DFT results

α-cristobalite SiO2(101) with 4.9 single silanols per nm², surface O atom (bonded to H and Si, and to In of the adsorbate; 0.1 Å above the adsorbate-free surface's top heavy atom) beside the adsorbed product of the step O-InMe2* → O-In(CH2)* + CH4 (earlier: InMe3 binds at O-H and loses Me as CH4), coverage 0.61 per nm² by r2SCAN ΔSCF on r2SCAN+rVV10 geometries (remark: its lab check passed, but had no case like this; the product may have lower forms) => core-level O 1s binding energy (from the vacuum level of the adsorbate-free surface, calibrated to one measured line) 539.15 eV, core-level O 1s binding-energy shift (relative to the substrate's own line) 1.18 eV, initial-state part of the O 1s shift (relative to the substrate's own line) 0.89 eV, final-state (screening) part of the O 1s shift (relative to the substrate's own line) 0.29 eV
hydroxylated (0001) surface of α-Al<sub>2</sub>O<sub>3</sub> with a bridging OH density of 15.3 nm⁻², O atom (in a molecule with no bond to the surface; bonded to C and Ir; one of 6 alike) of intact adsorbed Ir(acac)3, at a coverage of 0.73/nm² by PBEsol ΔSCF on r2SCAN+rVV10 geometries (remark: its lab check passed, but had no case like this) => core-level O 1s binding energy (from the vacuum level of the adsorbate-free surface, calibrated to one measured line) 536.62 eV, core-level O 1s binding-energy shift (relative to the substrate's own line) 2.28 eV
clean (-111) face of HfO<sub>2</sub> in the monoclinic phase, surface O atom (bonded to 2 Hf, and to Si of the adsorbate; 0.1 Å above the adsorbate-free surface's top heavy atom) beside reacted SiMe3F (split into C3H9Si (on O) and F (on Hf)), at a coverage of 0.76/nm² by PBEsol ΔSCF on r2SCAN+rVV10 geometries (remark: its lab check passed, but had no case like this; other products may be lower) => core-level O 1s binding energy (from the vacuum level of the adsorbate-free surface, calibrated to one measured line) 536.39 eV, core-level O 1s binding-energy shift (relative to the substrate's own line) 0.74 eV
clean (-111) face of ZrO<sub>2</sub> in the monoclinic phase, surface O atom (bonded to 2 Zr, and to Si of the adsorbate; level with the adsorbate-free surface's top heavy atom) beside intact adsorbed trisilylamine, at a coverage of 0.75/nm² by r2SCAN ΔSCF on r2SCAN+rVV10 geometries (remark: its lab check passed, but had no case like this; at best metastable, as a reacted form is lower) => core-level O 1s binding energy (from the vacuum level of the adsorbate-free surface, calibrated to one measured line) 535.14 eV, core-level O 1s binding-energy shift (relative to the substrate's own line) -0.01 eV, initial-state part of the O 1s shift (relative to the substrate's own line) -0.49 eV, final-state (screening) part of the O 1s shift (relative to the substrate's own line) 0.48 eV
hydroxylated wurtzite ZnO(0001) (5.6 bridging OH/nm²), surface O atom (bonded to Zn, and to Si of the adsorbate; accepting an H bond from O; 0.7 Å above the adsorbate-free surface's top heavy atom) beside reacted SiHMe3 (split into C3H9Si (on O) and H (on Zn)), at a coverage of 0.92/nm² by HSE06 ΔSCF on r2SCAN+rVV10 geometries (remark: its lab check passed, but had no case like this; the slab has an unscreened polarization field; the slab's own field lowers the top's lines by roughly 0.2 eV against the substrate's; other products may be lower) => core-level O 1s binding energy (from the vacuum level of the adsorbate-free surface, calibrated to one measured line) 533.12 eV, core-level O 1s binding-energy shift (relative to the substrate's own line) 0.01 eV
hydroxylated anatase TiO<sub>2</sub> (001) facet with 4.7 singly coordinated OH groups per nm², surface O atom (bonded to 2 H and Ti; donating 2 H bonds to O; 0.3 Å above the adsorbate-free surface's top heavy atom) beside reacted HF (split into F (on Ti) and H (on O)), at a coverage of 0.78/nm² by PBEsol ΔSCF on r2SCAN+rVV10 geometries (remark: its lab check passed, but had no case like this; the real surface's full reconstruction is left out; other products may be lower) => core-level O 1s binding energy (from the vacuum level of the adsorbate-free surface, calibrated to one measured line) 538.85 eV, core-level O 1s binding-energy shift (relative to the substrate's own line) 3.16 eV
a-Si<sub>3</sub>N<sub>4</sub> with 4.3 F/nm² and 4.3 NH/nm², O atom (bonded to H and C, and to Si of the surface; donating an H bond to N) of intact adsorbed MeOH, at a coverage of 0.86/nm² by r2SCAN ΔSCF on r2SCAN+rVV10 geometries (remark: its lab check passed, but had no case like this; one small patch, and a learned potential made the glass; the surface is metastable, as it has a lower form) => core-level O 1s binding energy (from the vacuum level of the adsorbate-free surface, calibrated to one measured line) 538.91 eV
hydroxylated hexagonal La2O3(0001), with 10.0 OH per nm², O atom (in C3H8AlO2; bonded to C and Al; accepting 2 H bonds from O) of the adsorbed product of the step O-AlMe(OiPr)* + H2O → O-Al(OH)(OiPr)* + CH4 (earlier: AlMe2(OiPr) monomer binds at O-H and loses Me as CH4), coverage 0.83 per nm² by PBEsol ΔSCF on r2SCAN+rVV10 geometries (remark: its lab check passed, but had no case like this; one of several forms of this termination; the surface is metastable, as it has a lower form; the product may have lower forms; a little less sure, as it converged slowly) => core-level O 1s binding energy (from the vacuum level of the adsorbate-free surface, calibrated to one measured line) 535.25 eV